Relaxed structures from a DFT study of interstitial C at the threading edge (a-type) dislocation in AlN (P63mc)

They can include metastable forms and reference structures, such as a clean host or a free molecule. Learned potentials proposed many of the starting structures, and made any amorphous part.

The defect in the dipole's cell (Al340CN340, charge -1, net moment 1 μB), relaxed in r2SCAN:
681
Lattice="26.4386 0 -0.0002 1.6211 26.9622 -0.0001 0 0 9.9566" pbc="T T T"
Al 19.324 16.447 0.007
Al 16.42 16.689 0.004
Al 20.956 19.05 0.042
Al 18.081 19.344 0.029
Al 15.093 19.525 0.008
Al 16.974 22.108 0.012
Al 18.807 24.622 0.008
Al 20.229 21.923 0.086
N 8.982 9.056 1.821
N 22.194 16.229 1.843
N 25.08 16.418 1.831
N 23.558 18.986 1.788
N 26.355 19.335 1.827
N 24.193 21.853 1.818
N 18.92 0.188 1.901
N 22.189 0.159 1.892
N 25.497 0.27 1.886
N 2.381 0.433 1.887
N 15.602 0.358 1.903
N 5.7 0.598 1.893
N 12.284 0.551 1.902
N 8.991 0.659 1.899
N 20.57 2.821 1.893
N 23.807 2.836 1.89
N 0.645 2.944 1.89
N 17.326 2.896 1.899
N 3.961 3.11 1.893
N 14.027 3.066 1.901
N 7.323 3.308 1.899
N 10.675 3.285 1.902
N 19.009 5.515 1.893
N 22.188 5.482 1.889
N 25.377 5.527 1.888
N 15.805 5.629 1.9
N 2.167 5.655 1.893
N 12.526 5.841 1.908
N 5.464 5.871 1.902
N 8.981 6.245 1.931
N 20.659 8.187 1.883
N 23.723 8.188 1.88
N 17.615 8.278 1.887
N 26.776 8.283 1.878
N 3.335 8.471 1.874
N 14.626 8.456 1.885
N 11.752 8.732 1.86
N 6.207 8.759 1.853
N 22.191 10.884 1.872
N 25.176 10.946 1.868
N 19.209 10.951 1.88
N 1.683 11.13 1.868
N 16.269 11.132 1.884
N 4.587 11.378 1.865
N 13.368 11.366 1.877
N 7.485 11.62 1.855
N 10.478 11.613 1.86
N 20.715 13.609 1.869
N 23.668 13.598 1.855
N 17.802 13.808 1.884
N 26.588 13.788 1.857
N 3.056 14.031 1.864
N 14.894 14.033 1.885
N 5.985 14.237 1.865
N 11.971 14.235 1.876
N 8.98 14.306 1.868
N 19.32 16.465 1.885
N 1.529 16.69 1.854
N 16.421 16.707 1.892
N 4.472 16.882 1.863
N 13.48 16.887 1.885
N 7.469 16.981 1.871
N 10.486 16.982 1.878
N 20.909 19.103 1.869
N 18.042 19.367 1.905
N 2.876 19.517 1.854
N 15.075 19.535 1.895
N 5.909 19.631 1.87
N 12.043 19.642 1.887
N 8.977 19.675 1.879
N 20.118 21.927 1.906
N 16.93 22.103 1.91
N 27.422 22.062 1.85
N 4.197 22.219 1.871
N 7.387 22.31 1.882
N 10.563 22.324 1.89
N 13.738 22.253 1.898
N 22.171 24.413 1.907
N 18.787 24.625 1.916
N 25.543 24.555 1.877
N 2.433 24.732 1.878
N 15.479 24.807 1.905
N 5.722 24.886 1.884
N 12.216 24.939 1.898
N 8.976 24.966 1.892
Al 22.518 20.604 2.03
Al 25.03 18.196 2.429
Al 1.445 18.489 2.444
Al 25.861 21.089 2.404
Al 2.632 21.293 2.441
Al 23.908 23.599 2.444
Al 27.251 23.836 2.443
Al 18.938 1.994 2.475
Al 22.187 1.963 2.47
Al 25.464 2.062 2.468
Al 2.333 2.222 2.469
Al 15.647 2.153 2.479
Al 5.669 2.4 2.472
Al 12.321 2.355 2.478
Al 8.995 2.472 2.475
Al 20.591 4.617 2.476
Al 23.79 4.632 2.473
Al 0.578 4.734 2.473
Al 17.385 4.693 2.479
Al 3.853 4.896 2.476
Al 14.13 4.856 2.483
Al 7.222 5.1 2.495
Al 10.787 5.074 2.504
Al 19.107 7.311 2.482
Al 22.191 7.277 2.477
Al 25.28 7.322 2.476
Al 1.908 7.444 2.478
Al 16.053 7.423 2.486
Al 4.902 7.634 2.481
Al 13.062 7.61 2.488
Al 7.719 7.936 2.491
Al 10.229 7.916 2.491
Al 20.682 9.978 2.479
Al 23.701 9.979 2.474
Al 17.687 10.075 2.484
Al 26.703 10.078 2.472
Al 3.217 10.269 2.471
Al 14.74 10.257 2.483
Al 6.115 10.531 2.471
Al 11.84 10.512 2.477
Al 8.979 10.755 2.473
Al 19.21 12.738 2.482
Al 22.19 12.665 2.472
Al 25.175 12.731 2.465
Al 1.67 12.927 2.464
Al 16.284 12.932 2.483
Al 4.58 13.166 2.468
Al 13.373 13.158 2.481
Al 7.497 13.37 2.475
Al 10.459 13.365 2.48
Al 20.704 15.379 2.477
Al 23.682 15.367 2.455
Al 17.806 15.605 2.487
Al 26.591 15.577 2.452
Al 3.052 15.826 2.46
Al 14.9 15.83 2.487
Al 5.992 16.012 2.47
Al 11.961 16.011 2.483
Al 8.977 16.077 2.477
Al 22.197 17.973 2.46
Al 19.419 18.272 2.48
Al 16.512 18.506 2.495
Al 4.418 18.668 2.461
Al 13.532 18.675 2.485
Al 7.452 18.763 2.47
Al 10.502 18.765 2.478
Al 18.512 21.132 2.479
Al 15.296 21.317 2.482
Al 5.814 21.414 2.46
Al 12.132 21.427 2.477
Al 8.977 21.46 2.47
Al 20.418 23.638 2.487
Al 17.092 23.887 2.481
Al 4.11 24.001 2.456
Al 13.819 24.042 2.478
Al 7.364 24.099 2.466
Al 10.589 24.114 2.473
Al 22.172 26.243 2.468
Al 25.486 26.344 2.459
Al 18.849 26.41 2.48
Al 2.373 26.517 2.461
Al 15.53 26.602 2.478
Al 5.69 26.677 2.465
Al 12.24 26.739 2.475
Al 8.976 26.765 2.47
C 22.704 20.774 4.032
N 7.689 7.843 4.342
N 10.262 7.828 4.345
N 8.979 10.725 4.33
N 23.687 15.341 4.332
N 26.604 15.553 4.339
N 22.184 17.936 4.317
N 25.045 18.165 4.304
N 1.455 18.466 4.336
N 25.927 21.095 4.337
N 18.934 2.018 4.387
N 22.189 1.989 4.381
N 25.468 2.093 4.377
N 15.643 2.179 4.391
N 2.336 2.254 4.379
N 5.674 2.429 4.387
N 12.314 2.383 4.394
N 8.994 2.497 4.391
N 20.592 4.631 4.38
N 23.79 4.648 4.377
N 17.387 4.707 4.385
N 0.576 4.753 4.377
N 3.849 4.918 4.382
N 14.132 4.876 4.39
N 7.234 5.131 4.392
N 10.764 5.11 4.396
N 19.112 7.308 4.374
N 22.191 7.277 4.371
N 25.276 7.322 4.368
N 1.894 7.437 4.365
N 16.066 7.413 4.374
N 4.87 7.609 4.36
N 13.092 7.584 4.368
N 20.679 9.966 4.367
N 23.702 9.968 4.362
N 17.68 10.057 4.372
N 26.708 10.063 4.359
N 3.222 10.248 4.36
N 14.733 10.234 4.372
N 6.119 10.502 4.351
N 11.835 10.482 4.359
N 22.188 12.647 4.357
N 19.196 12.714 4.367
N 25.186 12.71 4.35
N 1.685 12.903 4.354
N 16.265 12.904 4.373
N 4.595 13.143 4.355
N 13.357 13.133 4.37
N 7.505 13.349 4.35
N 10.451 13.344 4.355
N 20.689 15.35 4.355
N 17.78 15.567 4.375
N 3.066 15.803 4.35
N 14.882 15.806 4.377
N 6.002 15.996 4.356
N 11.95 15.994 4.369
N 8.977 16.064 4.361
N 19.349 18.199 4.365
N 16.492 18.482 4.387
N 4.424 18.658 4.355
N 13.523 18.663 4.38
N 7.453 18.758 4.365
N 10.499 18.759 4.372
N 18.455 21.124 4.418
N 2.646 21.301 4.359
N 15.287 21.321 4.398
N 5.818 21.423 4.368
N 12.13 21.433 4.385
N 8.978 21.468 4.376
N 20.42 23.688 4.413
N 23.917 23.67 4.364
N 17.083 23.914 4.402
N 27.262 23.871 4.363
N 4.116 24.027 4.37
N 7.367 24.119 4.376
N 10.588 24.132 4.383
N 13.815 24.063 4.392
N 22.169 26.277 4.387
N 18.845 26.439 4.397
N 25.492 26.386 4.375
N 2.38 26.554 4.374
N 15.523 26.632 4.394
N 5.696 26.708 4.379
N 8.978 26.789 4.384
N 12.236 26.763 4.389
Al 12.539 5.847 4.943
Al 5.448 5.879 4.936
Al 8.98 6.3 4.861
Al 8.98 8.997 4.942
Al 25.076 16.411 4.94
Al 1.53 16.674 4.942
Al 23.539 19.028 4.885
Al 26.335 19.322 4.927
Al 2.861 19.51 4.949
N 21.61 20.749 4.944
Al 24.223 21.848 4.906
Al 27.424 22.078 4.943
Al 25.539 24.579 4.945
Al 2.429 24.759 4.949
Al 18.918 0.206 4.962
Al 22.19 0.176 4.953
Al 25.497 0.295 4.953
Al 15.604 0.376 4.968
Al 2.381 0.461 4.955
Al 5.701 0.621 4.957
Al 12.284 0.572 4.965
Al 8.992 0.677 4.96
Al 20.57 2.835 4.961
Al 17.327 2.912 4.963
Al 23.807 2.854 4.956
Al 0.643 2.967 4.955
Al 3.959 3.135 4.955
Al 14.029 3.085 4.963
Al 7.322 3.331 4.952
Al 10.674 3.31 4.955
Al 19.014 5.522 4.962
Al 22.188 5.49 4.96
Al 25.373 5.538 4.956
Al 15.817 5.636 4.96
Al 2.155 5.666 4.952
Al 20.66 8.184 4.965
Al 23.722 8.187 4.961
Al 17.619 8.27 4.969
Al 26.772 8.279 4.96
Al 14.633 8.439 4.969
Al 3.327 8.458 4.96
Al 6.21 8.723 4.953
Al 11.748 8.697 4.959
Al 19.204 10.939 4.97
Al 22.191 10.877 4.964
Al 25.181 10.938 4.959
Al 1.691 11.116 4.957
Al 16.26 11.112 4.971
Al 13.356 11.343 4.968
Al 4.597 11.357 4.958
Al 7.494 11.591 4.96
Al 10.466 11.584 4.963
Al 20.709 13.596 4.969
Al 23.672 13.591 4.956
Al 17.787 13.784 4.974
Al 26.597 13.775 4.951
Al 3.068 14.012 4.953
Al 14.88 14.011 4.973
Al 5.996 14.219 4.959
Al 11.958 14.215 4.97
Al 8.978 14.291 4.963
Al 22.194 16.225 4.955
Al 19.305 16.43 4.978
Al 16.413 16.686 4.98
Al 4.475 16.868 4.955
Al 13.473 16.872 4.976
Al 7.469 16.972 4.962
Al 10.483 16.973 4.969
Al 20.857 18.978 5.026
Al 18.047 19.343 4.995
Al 15.078 19.526 4.984
Al 5.903 19.629 4.959
Al 12.044 19.638 4.974
Al 8.976 19.674 4.966
Al 20.12 21.905 5.036
Al 16.937 22.113 4.989
Al 4.193 22.232 4.952
Al 7.386 22.322 4.96
Al 10.564 22.333 4.967
Al 13.743 22.263 4.976
Al 22.169 24.434 4.95
Al 18.798 24.629 4.975
Al 15.484 24.825 4.973
Al 5.721 24.907 4.955
Al 8.977 24.983 4.961
Al 12.218 24.956 4.967
N 23.452 19.115 6.748
N 11.751 8.732 6.838
N 6.206 8.759 6.831
N 8.982 9.056 6.799
N 25.175 10.949 6.846
N 1.681 11.135 6.848
N 4.586 11.379 6.844
N 7.484 11.62 6.834
N 10.477 11.613 6.838
N 20.713 13.608 6.847
N 23.665 13.603 6.833
N 26.58 13.801 6.838
N 3.053 14.034 6.842
N 5.983 14.238 6.843
N 8.979 14.306 6.847
N 22.185 16.232 6.813
N 25.052 16.452 6.818
N 1.519 16.695 6.83
N 4.466 16.882 6.842
N 7.466 16.981 6.85
N 26.319 19.344 6.806
N 2.857 19.516 6.836
N 5.902 19.63 6.849
Al 22.037 20.634 6.845
N 24.049 21.842 6.8
N 27.388 22.056 6.848
N 18.918 0.188 6.878
N 22.188 0.159 6.869
N 25.495 0.267 6.866
N 2.38 0.432 6.866
N 15.606 0.351 6.883
N 12.285 0.55 6.881
N 5.7 0.597 6.872
N 8.992 0.658 6.878
N 20.569 2.821 6.872
N 23.806 2.836 6.868
N 0.644 2.943 6.868
N 17.325 2.895 6.877
N 3.961 3.109 6.871
N 14.028 3.063 6.88
N 7.323 3.307 6.877
N 10.675 3.285 6.881
N 19.009 5.515 6.872
N 22.188 5.481 6.867
N 25.377 5.528 6.867
N 15.805 5.628 6.879
N 2.167 5.655 6.871
N 12.526 5.841 6.886
N 5.464 5.871 6.881
N 8.981 6.245 6.91
N 20.659 8.187 6.862
N 23.723 8.188 6.858
N 17.615 8.278 6.865
N 26.776 8.285 6.856
N 3.334 8.473 6.853
N 14.626 8.455 6.863
N 22.19 10.885 6.851
N 19.209 10.95 6.858
N 16.269 11.13 6.863
N 13.367 11.366 6.856
N 17.8 13.804 6.863
N 14.893 14.032 6.863
N 11.97 14.235 6.854
N 19.311 16.457 6.862
N 16.418 16.705 6.87
N 13.478 16.888 6.864
N 10.485 16.983 6.857
N 20.847 19.063 6.885
N 18.033 19.36 6.879
N 15.07 19.536 6.873
N 12.041 19.642 6.866
N 8.974 19.674 6.858
N 20.217 21.872 6.943
N 16.952 22.097 6.896
N 4.187 22.216 6.854
N 7.384 22.309 6.862
N 10.563 22.323 6.87
N 13.743 22.253 6.879
N 22.159 24.426 6.871
N 25.532 24.548 6.86
N 18.799 24.601 6.891
N 2.428 24.729 6.858
N 15.483 24.803 6.884
N 5.72 24.884 6.863
N 12.217 24.939 6.877
N 8.975 24.965 6.87
Al 22.187 1.963 7.447
Al 25.463 2.06 7.447
Al 2.332 2.221 7.448
Al 3.215 10.271 7.45
Al 6.114 10.532 7.449
Al 22.189 12.666 7.45
Al 25.172 12.735 7.443
Al 1.664 12.934 7.442
Al 4.577 13.168 7.446
Al 23.671 15.372 7.436
Al 26.572 15.599 7.429
Al 3.043 15.83 7.438
Al 5.988 16.013 7.448
Al 22.184 17.97 7.427
Al 24.946 18.257 7.382
Al 1.413 18.493 7.424
Al 4.406 18.669 7.439
Al 7.447 18.763 7.449
Al 25.778 21.087 7.385
Al 2.613 21.291 7.424
Al 5.808 21.414 7.44
Al 8.975 21.46 7.449
Al 23.87 23.606 7.403
Al 27.241 23.834 7.425
Al 4.106 24 7.436
Al 7.362 24.098 7.445
Al 22.169 26.25 7.442
Al 25.481 26.341 7.439
Al 2.371 26.515 7.441
Al 5.689 26.676 7.444
Al 8.976 26.764 7.449
Al 18.936 1.994 7.453
Al 15.648 2.149 7.457
Al 5.669 2.399 7.45
Al 12.322 2.353 7.457
Al 8.995 2.472 7.454
Al 20.591 4.617 7.454
Al 23.79 4.632 7.451
Al 0.578 4.733 7.452
Al 17.385 4.692 7.457
Al 3.853 4.895 7.455
Al 14.131 4.855 7.461
Al 7.222 5.1 7.474
Al 10.788 5.073 7.483
Al 19.107 7.311 7.46
Al 22.191 7.277 7.456
Al 25.28 7.323 7.454
Al 1.907 7.445 7.456
Al 16.053 7.423 7.464
Al 4.902 7.634 7.459
Al 13.062 7.609 7.466
Al 7.718 7.936 7.469
Al 10.229 7.915 7.469
Al 20.682 9.978 7.457
Al 23.7 9.98 7.452
Al 17.687 10.074 7.462
Al 26.701 10.08 7.45
Al 14.739 10.256 7.461
Al 11.84 10.511 7.455
Al 8.978 10.755 7.451
Al 19.209 12.736 7.461
Al 16.282 12.93 7.463
Al 13.372 13.158 7.46
Al 7.495 13.371 7.453
Al 10.459 13.366 7.458
Al 20.7 15.377 7.456
Al 17.799 15.598 7.468
Al 14.897 15.83 7.465
Al 11.959 16.011 7.461
Al 8.975 16.078 7.455
Al 19.373 18.24 7.496
Al 16.503 18.506 7.473
Al 13.53 18.676 7.465
Al 10.5 18.765 7.457
Al 18.527 21.111 7.473
Al 15.303 21.315 7.463
Al 12.133 21.427 7.457
Al 20.437 23.645 7.463
Al 17.096 23.883 7.462
Al 13.821 24.042 7.458
Al 10.589 24.114 7.452
Al 18.853 26.399 7.456
Al 15.532 26.599 7.457
Al 12.24 26.738 7.454
N 22.191 7.277 9.349
N 25.276 7.322 9.346
N 1.893 7.437 9.343
N 4.87 7.609 9.338
N 13.092 7.584 9.346
N 7.689 7.844 9.32
N 10.262 7.828 9.323
N 20.679 9.966 9.346
N 23.702 9.968 9.34
N 26.708 10.064 9.338
N 3.221 10.25 9.338
N 6.119 10.502 9.329
N 11.836 10.482 9.337
N 8.978 10.725 9.308
N 22.188 12.646 9.335
N 19.196 12.714 9.346
N 25.185 12.711 9.328
N 1.682 12.908 9.331
N 4.593 13.144 9.333
N 13.359 13.134 9.348
N 7.504 13.35 9.328
N 10.451 13.344 9.334
N 20.689 15.346 9.334
N 23.683 15.337 9.311
N 26.593 15.565 9.314
N 3.06 15.806 9.328
N 5.999 15.998 9.334
N 11.952 15.995 9.347
N 8.977 16.065 9.339
N 22.185 17.908 9.269
N 24.985 18.197 9.259
N 1.425 18.471 9.315
N 4.412 18.659 9.333
N 7.45 18.758 9.343
N 25.791 21.084 9.312
N 2.611 21.298 9.337
N 5.808 21.422 9.347
N 23.867 23.656 9.332
N 27.242 23.864 9.34
N 4.109 24.024 9.348
N 18.933 2.02 9.365
N 22.189 1.99 9.359
N 25.465 2.089 9.356
N 15.644 2.177 9.369
N 2.335 2.252 9.358
N 5.673 2.428 9.365
N 12.315 2.382 9.372
N 8.994 2.496 9.369
N 20.592 4.632 9.358
N 23.79 4.648 9.355
N 17.387 4.708 9.363
N 0.575 4.752 9.355
N 3.849 4.918 9.361
N 14.132 4.875 9.368
N 7.234 5.131 9.37
N 10.764 5.11 9.374
N 19.111 7.308 9.352
N 16.066 7.413 9.353
N 17.68 10.057 9.35
N 14.734 10.235 9.35
N 16.268 12.908 9.353
N 17.793 15.58 9.356
N 14.888 15.808 9.356
N 19.403 18.23 9.369
N 16.515 18.487 9.367
N 13.533 18.665 9.359
N 10.501 18.76 9.351
N 18.539 21.113 9.393
N 15.311 21.319 9.375
N 12.136 21.433 9.363
N 8.977 21.467 9.354
N 20.451 23.692 9.383
N 17.096 23.908 9.38
N 7.365 24.118 9.355
N 10.589 24.131 9.362
N 13.819 24.06 9.37
N 22.168 26.285 9.366
N 18.849 26.431 9.372
N 25.483 26.374 9.354
N 2.375 26.548 9.352
N 15.526 26.628 9.372
N 5.694 26.706 9.357
N 8.978 26.788 9.362
N 12.237 26.762 9.368
Al 8.98 6.3 9.84
Al 18.917 0.208 9.941
Al 22.189 0.179 9.933
Al 25.492 0.289 9.93
Al 15.607 0.373 9.946
Al 2.378 0.458 9.933
Al 5.7 0.619 9.935
Al 12.286 0.57 9.943
Al 8.992 0.676 9.939
Al 20.57 2.835 9.939
Al 17.326 2.913 9.942
Al 23.807 2.854 9.935
Al 0.642 2.965 9.934
Al 3.958 3.133 9.933
Al 14.03 3.084 9.941
Al 7.322 3.331 9.93
Al 10.675 3.309 9.933
Al 19.014 5.522 9.94
Al 22.189 5.49 9.938
Al 25.373 5.538 9.935
Al 15.816 5.636 9.938
Al 2.155 5.665 9.93
Al 12.54 5.846 9.921
Al 5.448 5.878 9.914
Al 20.66 8.184 9.944
Al 23.722 8.187 9.94
Al 17.619 8.27 9.947
Al 26.772 8.28 9.938
Al 14.633 8.44 9.947
Al 3.327 8.458 9.938
Al 6.21 8.723 9.932
Al 11.748 8.697 9.937
Al 8.98 8.997 9.921
Al 19.204 10.939 9.949
Al 22.191 10.876 9.943
Al 25.181 10.938 9.937
Al 1.69 11.118 9.935
Al 16.261 11.114 9.95
Al 13.357 11.344 9.947
Al 4.596 11.358 9.936
Al 7.494 11.592 9.938
Al 10.466 11.585 9.942
Al 20.709 13.595 9.948
Al 23.672 13.589 9.935
Al 26.593 13.782 9.926
Al 3.067 14.014 9.931
Al 5.995 14.22 9.937
Al 11.958 14.215 9.948
Al 8.978 14.292 9.942
Al 22.191 16.217 9.939
Al 25.062 16.428 9.907
Al 1.523 16.678 9.921
Al 4.471 16.869 9.933
Al 7.468 16.972 9.94
Al 10.484 16.973 9.947
Al 23.469 19.008 9.917
Al 26.291 19.32 9.902
Al 2.843 19.508 9.924
Al 5.897 19.629 9.936
Al 8.975 19.674 9.944
N 22.295 20.711 9.875
Al 24.035 21.855 9.917
Al 27.366 22.067 9.906
Al 4.177 22.228 9.927
Al 7.382 22.32 9.937
Al 10.567 22.332 9.945
Al 22.167 24.451 9.941
Al 25.519 24.56 9.921
Al 2.42 24.75 9.927
Al 5.717 24.904 9.933
Al 8.976 24.982 9.939
Al 12.22 24.954 9.945
Al 17.792 13.791 9.953
Al 14.882 14.013 9.952
Al 13.476 16.873 9.955
Al 12.049 19.638 9.953
Al 13.754 22.26 9.953
Al 15.489 24.821 9.952
